Computed values

With PBE, we obtain for Na2H2SbI (space group Pm) an I-site bond length averaged over the 5 nearest neighbours of 3.273 angstrom.